{"formula": "pseudomorphic Al0.25Ga0.75N on GaN(0001)", "case": "N atom (bonded to 4 Ga at 1.86 to 2.01 Å; 3.2 Å from the defect's centre; 4.2 Å into the GaN from the interface at the Ga face (0001) of GaN) at an N vacancy (charge +3; 4.2 Å into the GaN from the interface at the Ga face (0001) of GaN) in a stack", "xc": "HSE06", "remark": "one small model of the interface; the alloy is an ordered stand-in", "ground-state intrinsic atomic orbital (IAO) charge on the nitrogen atom [e]": -0.84}
{"formula": "a-HfO₂ on a-In₂O₃", "case": "added N atom (bonded to 2 O at 1.23 to 1.24 Å and 1 In at 2.27 Å; 1.6 Å into the amorphous In2O3 from the interface) at an O vacancy with added N (charge +5; 1.6 Å into the amorphous In2O3 from the interface) in a stack", "xc": "HSE06", "remark": "one small model of the interface; includes a wider rearrangement of the stack; atoms move off their sites", "ground-state intrinsic atomic orbital (IAO) charge on the nitrogen atom [e]": 0.39}
{"formula": "Si3N4 on the polar faces of GaN", "case": "N atom (bonded to 2 Si at 1.73 to 1.74 Å and 1 Ga at 1.88 Å; 2.9 Å from the defect's centre; 1.1 Å into the amorphous Si3N4 from the interface at the Ga face (0001) of GaN) at an N dangling bond (backed by two Si and one Ga) (charge -1; 1.3 Å into the amorphous Si3N4 from the interface at the Ga face (0001) of GaN) in a stack", "xc": "HSE06", "remark": "one small model of the interface", "ground-state intrinsic atomic orbital (IAO) charge on the nitrogen atom [e]": -1.07}
{"formula": "a-Al₂O₃ on a-InGaZnO₄", "case": "added N atom (bonded to 2 O at 1.21 to 1.28 Å with an angle of 113°; 1.9 Å into the amorphous InGaZnO4 from the interface) at an O vacancy with added N (charge +5; 1.9 Å into the amorphous InGaZnO4 from the interface) in a stack", "xc": "HSE06", "remark": "one small model of the interface; includes a wider rearrangement of the stack; an unsure alignment; atoms move off their sites; the passivant doesn't stay bonded at the defect", "ground-state intrinsic atomic orbital (IAO) charge on the nitrogen atom [e]": 0.33}
{"formula": "SiO₂/Si(001) structure after nitridation", "case": "N atom (bonded to 1 F at 1.40 Å and 2 Si at 1.73 Å; bonded to the added F; 1.9 Å into the amorphous SiO2 from the interface) at an N dangling bond (backed by two Si) with added F (charge 0; 2.1 Å into the amorphous SiO2 from the interface) in a stack", "xc": "HSE06", "remark": "one small model of the interface", "ground-state intrinsic atomic orbital (IAO) charge on the nitrogen atom [e]": -0.61}
{"formula": "SiO2 on the polar faces of GaN", "case": "N atom (bonded to 4 Ga at 1.86 to 1.99 Å; 3.1 Å from the defect's centre; 1.4 Å into the GaN from the interface at the Ga face (0001) of GaN) at an N vacancy (charge +3; 3.9 Å into the GaN from the interface at the Ga face (0001) of GaN) in a stack", "xc": "HSE06", "remark": "one small model of the interface; an unsure alignment", "ground-state intrinsic atomic orbital (IAO) charge on the nitrogen atom [e]": -0.85}
{"formula": "Si₃N₄/Al₀.₂₅Ga₀.₇₅N (polar faces)", "case": "N atom (bonded to 3 Si at 1.64 to 1.70 Å; 4.6 Å from the defect's centre; 3.7 Å into the amorphous Si3N4 from the interface at the N face (000-1) of Al0.25Ga0.75N) at an N vacancy (charge +1; 0.8 Å into the Al0.25Ga0.75N from the interface at the N face (000-1) of Al0.25Ga0.75N) in a stack", "xc": "HSE06", "remark": "one small model of the interface", "ground-state intrinsic atomic orbital (IAO) charge on the nitrogen atom [e]": -1.17}